Calculated properties

crystal, space group, system, theory, remark, result
Ru(0001) with 1 ML of H in fcc sites, -, "N atom (bonded to 2 C and Al, and to Ru of the surface; one of 2 alike) of intact adsorbed Al(NMe2)3, adsorbed at an areal density of 0.99/nm²", RPBE ΔSCF on r2SCAN+rVV10 geometries, not checked against measurements; a bond of the surface opens, "core-level N 1s binding-energy shift (relative to N bonded to 2 C and Al in gaseous Al(NMe2)3, after adding the adsorbate-free surface's work function) -0.76 eV"
TiSi2, Cmcm, "P trapped at a vacancy of Ti, P next to 8 Si", r2SCAN meta-GGA, -, QTAIM atomic charge q(P) -1.46 e; Bader atomic volume of phosphorus 18.2 Å^3
acac adsorbed on Al/Cu-terminated θ-CuAl2(101), -, acac: acetylacetonate, optB88-vdW//rev-vdW-DF2, the same calculation in rev-vdW-DF2 missed its lab check, "formation energy referenced to gas-phase CH4, H2O and H2 3.08 eV"
"hydroxylated α-cristobalite SiO2(101) (single silanols, 4.9 OH/nm²)", -, "band of the C-C stretch of CH3 bonded to C (mixed with the rock of CH3 bonded to C; antisymmetric N-C stretch of CH2 bonded to C and N; the 3rd highest in wavenumber of 3 such; one mode per cell) at the reacting site after the step O-H* + SiMe3(NEt2) → O-SiMe2(NEt2)* + CH4, A_cell = 1.6 nm²", rev-vdW-DF2, such values missed their lab check in r2SCAN+rVV10; the product may have lower forms, harmonic wavenumber 893 cm-1
amorphous oxide with a metal composition of In:Ga:Zn = 2:3:1, -, "O atom (bonded to 1 In and 2 Ga at 1.85 to 2.10 Å), pristine, quenched model 8", LAK on r2SCAN geometries, such values missed their lab check; a learned potential made the glass, C_Q(¹⁷O) 4.58 MHz
the aqueous cleavage of the Ge-O bond of Ge(OH)3-OGe(OH)3 (a cluster model of GeO2) by water, -, "1 further explicit water, in pure water, associative path", ωB97M-V/C-PCM//B3LYP-D4, this method missed its lab check, ΔG‡ at 25 °C (maximum rise in G from the reactants or any prior minimum) 69.8 kJ/mol; base-10 logarithm of the per-bond Eyring rate (s⁻¹) in neat water at 25 °C 0.6
GaN(10-10) carrying 1.0 × 10¹⁴ HCl cm⁻² on a termination of one OH per top Ga and one H per top N, -, A = 0.99 nm² per surface cell, r2SCAN+rVV10, "a rebuilt layer, which a real surface needn't reach", "mean QTAIM (Bader) atomic charge of added H bonded to 1 N 0.37 e; mean bonded H-N interatomic distance, added H attached to 1 N 1.012 Å"
"cleavage of the aluminum-nitrogen (Al-N) bond of the AlN model cluster AlF2(H2O)-NHAl(OH)2(H2O) by H2O2 in water, the O-O bond of H2O2 remaining whole", -, "pathway with the entering group first bound to the metal, at 1 M etchant with 3 more explicit waters", ωB97M-V/SMD//B3LYP-D4, "this method missed its lab check; the metal has fewer neighbors than in many solids, so may react far more easily than its film; the metal may hold too few waters; ωB97M-V's barriers on metals are below measured ones; forms with a further bridge, which can be much lower, were left out", ΔG‡ at 25 °C (maximum rise in G from the reactants or any prior minimum) 64.0 kJ/mol; lg(k/s⁻¹) per bond from Eyring theory at 25 °C and c(etchant) = 1 mol/L 1.6